We ran PBEsol on Sr2ScSbO6 (I4/m, tetragonal) (+1.6% (110) biaxial strain) and found that its E_strain is 6.686 meV per atom and its mean biaxial stress (tension positive) is 5.032 GPa.
When MgZn3O4 (Cmmm) (-0.8% uniaxial strain along [100]) is calculated with PBEsol, the E_strain is 0.436 meV per atom and the applied uniaxial stress (σ > 0 for tension) is -1.692 GPa.
When GeSi2 (Imma, orthorhombic) (under uniaxial strain of -0.5% in the [010] direction) is calculated with PBEsol, the E_strain is 0.260 meV per atom and the applied uniaxial stress (σ > 0 for tension) is -0.754 GPa.
We ran r2SCAN on InAl5As3P3 (P3m1, trigonal) (-2% (0001) biaxial strain) and found that its E_strain is 10.18 meV per atom and its mean biaxial stress (tension positive) is -3.720 GPa.
We ran PET-OMat-S (machine-learned potential) on Li4Cl3Br (Pm-3m) (-1.2% biaxial strain in the (001) plane) and found that its E_strain is 0.846 meV per atom and its mean biaxial stress (tension positive) is -0.652 GPa.
When CsRbNaAlH6 (F-43m, cubic) (biaxially strained by +1% in the (001) plane, cell otherwise fixed) is calculated with PET-MAD-S 1.6 (machine-learned potential), the E_strain is 0.521 meV per atom and the mean biaxial stress (tension positive) is 0.538 GPa.
We ran PET-OMAD-S (machine-learned potential) on Si4C3Ge (I-42m, tetragonal) (uniaxially strained by +1.6% along [001], zero transverse strain) and found that its E_strain is 2.663 meV per atom and its applied uniaxial stress (σ > 0 for tension) is 4.268 GPa.
When Cd4Zn2SeS3Te2 (C2, monoclinic) (biaxially strained by -4.5% in the (001) plane, cell otherwise fixed) is calculated with MACE-MPA-0 (machine-learned potential), the E_strain is 38.22 meV per atom and the mean biaxial stress (tension positive) is -5.387 GPa.
We ran PET-OMat-S (machine-learned potential) on ordered In0.5Ga0.5N (P-4m2, tetragonal) (-2% (100) biaxial strain) and found that its E_strain is 10.46 meV per atom and its mean biaxial stress (tension positive) is -6.195 GPa.
We ran GFN1-xTB (tight binding) on B2AsN (P-4m2, tetragonal) (biaxially strained by +1.5% in the (001) plane, cell otherwise fixed) and found that its E_strain is 6.677 meV per atom and its mean biaxial stress (tension positive) is 7.203 GPa.
When InGa2P3 (I-4m2) (+1.2% biaxial strain in the (001) plane) is calculated with PBEsol, the E_strain is 2.156 meV per atom and the mean biaxial stress (tension positive) is 1.372 GPa.
When CaMnRhP2 (I-4m2, tetragonal) (under uniaxial strain of -0.5% in the [100] direction) is calculated with MACE-MPA-0 (machine-learned potential), the E_strain is 0.219 meV per atom and the applied uniaxial stress (σ > 0 for tension) is -0.895 GPa.
We ran r2SCAN on antiperovskite Sr3SnO (Pm-3m, cubic) (uniaxially strained by +1.6% along [001], zero transverse strain) and found that its E_strain is 2.030 meV per atom and its applied uniaxial stress (σ > 0 for tension) is 1.450 GPa.
When GeSi5 (Imm2, orthorhombic) (uniaxially strained by -2.25% along [010], zero transverse strain) is calculated with Tersoff (force field), the E_strain is 5.762 meV per atom and the applied uniaxial stress (σ > 0 for tension) is -4.040 GPa.
When YAlO3 (Pnma) (-1.2% uniaxial strain along [100]) is calculated with r2SCAN, the E_strain is 1.151 meV per atom and the applied uniaxial stress (σ > 0 for tension) is -3.031 GPa.
We ran r2SCAN on YScIn2N4 (P2/m, monoclinic) (+1.2% (001) biaxial strain) and found that its E_strain is 4.362 meV per atom and its mean biaxial stress (tension positive) is 4.739 GPa.
When ordered Si0.5Sn0.25Ge0.25 (Cc, monoclinic) (under uniaxial strain of -2% in the [001] direction) is calculated with PBEsol, the E_strain is 3.580 meV per atom and the applied uniaxial stress (σ > 0 for tension) is -2.404 GPa.
When α-Ti (P6_3/mmc, hexagonal) (+0.5% (10-10) biaxial strain) is calculated with spline MEAM (force field), the E_strain is 0.466 meV per atom and the mean biaxial stress (tension positive) is 0.852 GPa.
When Ta2O5 (Cmmm, orthorhombic) (+2.4% (100) biaxial strain) is calculated with r2SCAN+rVV10, the E_strain is 24.19 meV per atom and the mean biaxial stress (tension positive) is 11.32 GPa.
When Cr7Ge (Pm-3, cubic) (+1% (001) biaxial strain) is calculated with PET-OMat-S (machine-learned potential), the E_strain is 2.896 meV per atom and the mean biaxial stress (tension positive) is 3.918 GPa.
When Li3TaSe2Te2 (Cmm2, orthorhombic) (under uniaxial strain of -0.75% in the [010] direction) is calculated with PET-OMat-S (machine-learned potential), the E_strain is 0.074 meV per atom and the applied uniaxial stress (σ > 0 for tension) is -0.089 GPa.
We ran PBEsol on rocksalt SrS (Fm-3m, cubic) (under uniaxial strain of +1.6% in the [111] direction) and found that its E_strain is 1.424 meV per atom and its applied uniaxial stress (σ > 0 for tension) is 1.108 GPa.
We ran r2SCAN on 10H-SiC (P3m1, trigonal) (biaxially strained by +1% in the (10-10) plane, cell otherwise fixed) and found that its E_strain is 3.795 meV per atom and its mean biaxial stress (tension positive) is 5.765 GPa.
We ran r2SCAN+D4 on Lu2O2Te (P-3m1) (+1% biaxial strain in the (10-10) plane) and found that its E_strain is 2.413 meV per atom and its mean biaxial stress (tension positive) is 2.155 GPa.